Calculated properties

At the PBEsol on HSE06 geometries level, a nearest-neighbor Ti$_\text{Zr}$–Si$_\text{Zr}$ pair in monoclinic ZrO$_{2}$ (P2$_{1}$/c, no. 14) (charge +1, spin 1/2, about C1 symmetry, nucleus: Zr with 7 O at 2.02 to 2.46 Å, 2.12 Å from the atom with the most spin) (remark: a lower, rearranged state exists; the isotropic part lacks core polarization) shows an axial ⁹¹Zr hyperfine coupling b (A∥ = a + 2b) of 0.42 MHz.